First-principles data

- a free-standing (011) film of 8 cation layers cut from polar orthorhombic (Pca21) HfO2, polar axis c, with 1 × (OH⁻ added on the positive face and H⁺ added on the negative face) per 37 Å² cell: r²SCAN+rVV10 (remark: not checked against measurements) mean cation Bader charge Q_B in cation layer 1 from the positively polarised surface 2.61 e, mean cation Bader charge Q_B in cation layer 2 from the positively polarised surface 2.64 e, mean cation Bader charge Q_B in cation layer 3 from the positively polarised surface 2.66 e, mean cation Bader charge Q_B in cation layer 4 from the positively polarised surface 2.66 e, mean cation Bader charge Q_B in cation layer 5 from the positively polarised surface 2.66 e, mean cation Bader charge Q_B in cation layer 6 from the positively polarised surface 2.66 e
- freestanding (-111)-oriented monoclinic ZrO2 (P21/c) thin film with a thickness of 6 cation layers, pristine surface, (2×1) cell: r²SCAN+rVV10 (remark: not checked against measurements) layer-averaged cation Bader charge (cation layer 1 from the surface, mean of top and bottom) 2.64 e, layer-averaged cation Bader charge (cation layer 2 from the surface, mean of top and bottom) 2.68 e, layer-averaged cation Bader charge (cation layer 3 from the surface, mean of top and bottom) 2.68 e
- freestanding Hf0.5Zr0.5O2 membrane with (111) faces and 3 cation layers, derived from the polar oIII polymorph (Pca2_1), c as the polar axis, Hf and Zr alternating plane by plane, 4 O removed from each face of the 45 Å² slab cell with 2 F added for each one: r²SCAN+rVV10 (remark: not checked against measurements; it may have no barrier to the lower form; only metastable) mean cation Bader charge Q_B in cation layer 1 from the positively polarised surface 2.74 e, mean cation Bader charge Q_B in cation layer 2 from the positively polarised surface 2.67 e, mean cation Bader charge Q_B in cation layer 3 from the positively polarised surface 2.75 e